Simulation summary

AlNiCoNb (F-43m) | PBEsol+DMFT | maximum dynamically screened moment of a d shell in the paramagnetic state 0.433 μ_B | largest instantaneous d-shell magnetic moment 1.717 μ_B | quasiparticle mass renormalisation 1.518
CsNbS3 (Amm2) | PBEsol+DMFT | maximum dynamically screened moment of a d shell in the paramagnetic state 0.055 μ_B | largest instantaneous d-shell magnetic moment 1.653 μ_B